Simulation summary

Mg4PbSiO8 in P3m1 was studied in PBEsol (remark: doubtful: the cell is unstable against strain in DFT), where its C11 equals 130.9 GPa, its C12 equals 80.58 GPa, its C13 equals 59.01 GPa, its C33 equals 280.1 GPa and its C44 equals 19.95 GPa.
LiSe₃Ta in #161 was studied in MACE-MPA-0 (machine-learned potential), where its C11 equals 58.86 GPa, its C12 equals 29.22 GPa, its C13 equals 25.95 GPa, its C33 equals 73.67 GPa and its C44 equals 2.50 GPa.